According to PBE+D3(BJ), the neutral point defect V_Hg in CaHg (Cmmm) (+1% biaxial strain in the (110) plane, 32-atom supercell) has a density of states within about 0.4 eV of the Fermi level of 0.610 states/eV per atom.

According to optB88-vdW, Fe2Co3Ni3 (P-4m2) has a density of states within about 0.4 eV of the Fermi level of 0.896 states/eV per atom, a spin polarisation near the Fermi level of -38.48 % and a largest spin moment on one atom of 2.619 μB.

At the WC level, LaYSe2 (P4/mmm) shows a density of states within about 0.4 eV of the Fermi level of 0.514 states/eV per atom.

According to r2SCAN, Mo substituting for W in hP12-WB2 (P63/mmc) (1 in 16) has a density of states within about 0.4 eV of the Fermi level of 0.260 states/eV per atom.

At the optB88-vdW level, the neutral point defect V_Se in NiTeSe (P3m1) (27 atoms/cell) shows a density of states within about 0.4 eV of the Fermi level of 0.515 states/eV per atom.

At the r2SCAN+rVV10 level, the point defect Ti_Cr in C15 NbCr2 (Fd-3m) (sublattice concentration 1/16) shows a density of states within about 0.4 eV of the Fermi level of 0.815 states/eV per atom.

According to PBEsol, Si2CGe (P3m1) has a density of states within about 0.4 eV of the Fermi level of 0.179 states/eV per atom.

According to MS2, HfTi2N3 (P-3m1) has a density of states within about 0.4 eV of the Fermi level of 0.360 states/eV per atom.